Simulation summary

Compound & Space group & Functional & Mean atomic volume [Å^3/atom] \\
\hline
Ge2Sc2Se2Te3 & Cm & MACE-MPA-0 (machine-learned potential) & 28 \\